Calculated properties

r²SCAN gives orthorhombic Hf2TiNi4Si4 (space group Immm, orthorhombic) a resistivity–mean free path product along the worst axis of 80.9 ×10⁻¹⁶ Ω m².

r²SCAN gives Nb3WIr4 (space group Pmmm) a resistivity–mean free path product along the worst axis of 9.04 ×10⁻¹⁶ Ω m².

r²SCAN predicts that tetragonal Y2RhSi2 (space group P4/mbm, tetragonal) has a resistivity–mean free path product along the worst axis of 20.6 ×10⁻¹⁶ Ω m².

r²SCAN gives tetragonal ordered SrPd2In0.5Ga1.5 (space group P-4m2, tetragonal) a resistivity–mean free path product along the worst axis of 25.7 ×10⁻¹⁶ Ω m².

r²SCAN predicts that La2V2N3 (space group C2/m) has a resistivity–mean free path product along the worst axis of 33.6 ×10⁻¹⁶ Ω m².

r²SCAN predicts that Cu5ZnGe (space group C2/c) has a resistivity–mean free path product along the worst axis of 12.6 ×10⁻¹⁶ Ω m².

r²SCAN predicts that Au2ZnGa8 (space group C2/m) has a resistivity–mean free path product along the worst axis of 16.6 ×10⁻¹⁶ Ω m².

r²SCAN gives trigonal ScPd2Ga2Sn (space group P-3m1, trigonal) a resistivity–mean free path product along the worst axis of 13.5 ×10⁻¹⁶ Ω m².